Calculated properties

thortveitite-type Mg2As2O7 (space group C2/m), (110) surface, 15.3 Å film by DFT-r2SCAN => conduction band minimum below the vacuum level 3.85 eV
LuOBiS2 (space group P4/nmm), sheet, 1 layer by PBE+D3(BJ) => conduction band minimum below the vacuum level 4.04 eV